PBEsol predicts that BaSrCa2Bi2O (space group I4mm) has an electron effective mass of 0.13 m_e.

r2SCAN predicts that NbTi5C3N3 (space group P4mm) has a volume of 10.0 Å³/atom.